Simulation summary

compound  space group  method  result  observed
Pt3Te(001) slab  I4/mmm  r²SCAN+rVV10  vacuum work function 3.9 eV  -
BaBi4Ti4O15 (barium bismuth titanate)  Cm  HSE06  computed Eg 3.8 eV  BaBi4Ti4O15 (phase not stated): band gap = 3.3 eV (powder)